DFT results

Q: What does r2SCAN+rVV10 give for Cs4Pd [P-6m2]?
A: The density is 2.92 g/cm3, the energy above the lowest-energy combination of other phases is 109 meV per atom, the atomisation energy per atom is 1.41 eV/atom and the DOS at the Fermi level is 0.73 per eV per atom.

Q: What does r2SCAN meta-GGA give for orthorhombic CoTbC$_{2}$ [Amm2]?
A: The density is 8.37 g/cm3, the energy above the lowest-energy combination of other phases is 9 meV per atom and the DOS at the Fermi level is 0.34 per eV per atom.